Calculated properties

PBE0-D3(BJ) run on gas-phase reaction Zr(NMe2) → Zr + NMe2 (remark: not checked against measurements; a ground state's spin is unsure; spin-orbit coupling is treated only roughly) finished: BDE_298 = 334.9 kJ mol⁻¹, entropy of reaction at 298 K and 1 bar = 132 J/(mol K)
r2SCAN-D4//PBE0-D3(BJ) run on gas-phase reaction Ta(NtBu)(OMe)3 → Ta(NtBu)(OMe)2 + OMe (remark: not checked against measurements) finished: BDE_298 = 453.4 kJ mol⁻¹